| crystal | symmetry | system | method | remark | result |
|---|---|---|---|---|---|
| orthorhombic zirconium disilicide (ZrSi2) | Cmcm | C49 phase (c < a < b setting), (100)[001] shear, remaining stress components relaxed to zero | r²SCAN | not checked against measurements; approximate; only a few wavevectors were tested | σ_true at first loss of stability (by phonon softening) 13.2 GPa; engineering shear strain γ at first instability 12.1 % |
| PtAl2 | Fm-3m | fluorite-type structure, under a constant hydrostatic tension of 2 GPa, in tension along [111], other stresses relaxed, stress and strain counted from the hydrostatic state | r²SCAN | not checked against measurements; approximate; only a few wavevectors were tested | σ_true at first loss of stability (by phonon softening) 14.5 GPa; engineering strain at which the crystal first becomes unstable in tension 17.2 % |
| monoclinic gallium sesquioxide (Ga2O3) | C2/m | isostructural with β-Ga2O3, b < c < a setting, β = 104°, [001] compressive loading, remaining stresses relaxed to zero | r²SCAN | not checked against measurements; approximate; only a few wavevectors were tested | ideal strength (true stress, limited by elastic instability) 27.9 GPa; compressive engineering strain at first instability 10.8 % |
| tetragonal titanium(IV) oxide (TiO2) | I41/amd | anatase, shear system (001)[010], all other stress components zero | r²SCAN | not checked against measurements; approximate; only a few wavevectors were tested | ideal strength (true stress, limited by elastic instability) 6.04 GPa; engineering shear strain γ at first instability 19.6 % |